[DFT (PBEsol)] Ga2AsPSe6Te2 (P1): volume = 26.9 Å³ per atom
[DFT (PBEsol)] KAgPbF6 (P312): volume = 19.1 Å³ per atom